Compound  Symmetry  System  Functional  Remark  Result
graphite (C)  P63/mmc, No. 194  dilute limit of Al doping  r2SCAN+rVV10  it replaces C  heat of solution from its element 5.96 eV; heat of solution at saturation 6.35 eV; change of volume 7.8 Å³ per solute atom; strongest binding with a neighbouring vacancy 7.97 eV
Li4SeO5  C2/c, No. 15  O-site vacancy, 8f site at (0.18, 0.33, 0.66), most favorable growth conditions for the defect  r2SCAN with HSE06 band edges  further charges may be stable  formation energy with Fermi level at valence band top (charge +2) -2.75 eV; formation energy with Fermi level at valence band top (charge +1) -0.56 eV; formation energy with Fermi level at valence band top (charge 0) 1.82 eV
CuP2 (100)  P21/c, No. 14  top layer Cu, then P, from the bulk band edges  r2SCAN  -  electron affinity 3.2 eV
Sn0.5Ge0.5O2  P42/mnm  random alloy  r2SCAN  -  mean nearest neighbour distances (Sn–O) 2.04 Å; mean nearest neighbour distances (Ge–O) 1.92 Å
Sc3Ni2Si4 (001)  Pnma, No. 62  top layer Si (out of NiSi), then Sc, Ni, Sc, Sc, Si, Si, Si, Si, Sc, Sc, Ni, Sc, Si, NiSi, NiSi, Si, Sc, Ni, Sc, Sc, Si, Si, Si, Si, Sc, Sc, Ni, Sc, Si, NiSi and Ni (out of NiSi)  r2SCAN  -  work function 3.5 eV
ZrO2  Pca21  S on O's site, site 4a at 0.13 0.43 0.36  r2SCAN with HSE06 band edges  -  zero phonon line (electron capture at charge +2) 3.30 eV; relaxation energy (electron capture at charge +2) 2.60 eV; mean phonon energy (electron capture at charge +2) 40 meV; lower bound on the Huang Rhys factor (electron capture at charge +2) 64.5; classical barrier to nonradiative capture (electron capture at charge +2) 0.05 eV
La2Pd3AuSn2  P3m1  (10-10) surface, ending in LaPdAu over LaPd2  r2SCAN  -  work function 3.4 eV
Bi2WO6 (100)  Aea2, No. 41  top layer half a layer of O, then O  r2SCAN  -  surface energy 0.8 J/m2